CsNa2H3 (Immm, no. 71), substitutional lead impurity at the sodium site (Pb(Na)), 1/18 substitution by HSE06 → substitutional energy 2.30 eV
Mg4HfAg5 (P4/mmm, no. 123), (1 0 1) surface, 9.4 Å thick layer by r²SCAN → electron work function 3.71 eV
MnBSi (P2_1/m, no. 11), (0 1 0) surface, 7.1 Å thick layer by MACE-MPA-0 (machine-learned potential) → surface formation energy 1.77 J/m2
AsSeCl (P6_3mc, no. 186), 2D slab, 2L by r2SCAN+D4 (remark: doubtful) → CBM depth below vacuum 6.42 eV
B3 beryllium sulfide, substitutional bismuth impurity at the beryllium site (Bi(Be)), doped with 3.7% bismuth by DD-r2SCANH → theoretical maximum gap around the Fermi energy 2.307 eV, theoretical ε(lowest unoccupied) − ε(highest occupied) 0.000 eV; vs experiment: undoped BeS (F-43m): band gap 5.5 eV
alpha-cristobalite BeF2 (P41212), neutral F vacancy, 48-atom cell, Be-rich by HSE06 → energy of formation 2.18 eV
RhPd7 (Fm-3m, no. 225), substitutional manganese impurity at the rhodium site (Mn(Rh)), 1/4 substitution by HSE06 → N(E) within ~0.4 eV of EF 0.579 states/eV per atom, degree of spin polarisation around EF -72.90 %, total spin moment ms of the cell 12.14 μ_B, largest atomic spin magnetic moment 4.563 μ_B
Cu3Ge (P63/mmc), (0001) surface, 12.5 Å film by HSE06 (remark: doubtful: it includes the strain energy of another functional's geometry) → surface formation energy 0.94 J/m2
YRuSn3 (I4mm, no. 107) by PBEsol (remark: without LO-TO splitting) → top zone-centre optical mode 268 cm⁻¹
ordered Sc2Ga2.5Al0.5 (P4/m, no. 83) by r²SCAN → unit-cell parameter a 6.667 Å, unit-cell edge length c 4.171 Å
ZnMoN2 (P6_3/mmc, no. 194), (11-20) surface, 4.3 Å thick layer by HSE06 → theoretical band gap 0.72 eV
hafnium diselenide, substitutional tellurium impurity at the selenium site (Te(Se)) in a sheet, 1/32 substitution by HSE06 → theoretical maximum gap around the Fermi energy 1.315 eV, theoretical ε(lowest unoccupied) − ε(highest occupied) 1.315 eV
SnHgS2 (P-3m1, no. 164), substitutional lead impurity at the tin site (Pb(Sn)), 1/9 substitution by r2SCAN+SOC (remark: doubtful: it includes the strain energy of another functional's geometry) → substitutional energy 1.41 eV
SrCuO2 (Cmcm) by PBEsol → N(E) within ~0.4 eV of EF 0.176 states/eV per atom
silica (C2/m, no. 12), substitutional sulfur impurity at the oxygen site (S(O)) (site 2 of 8), 1/24 substitution by GW (G0W0 from r2SCAN) → theoretical maximum gap around the Fermi energy 7.928 eV, theoretical ε(lowest unoccupied) − ε(highest occupied) 7.928 eV; vs experiment: undoped SiO2 (phase not stated): band gap 9.0 eV (300 K)
ordered Sr0.5Ca0.5MoO4 (I-4m2, no. 119), neutral strontium interstitial (Sr(i)), vs. pure elements, 36 atoms/cell by optB88-vdW (remark: doubtful: it includes the strain energy of another functional's geometry) → energy of formation -0.19 eV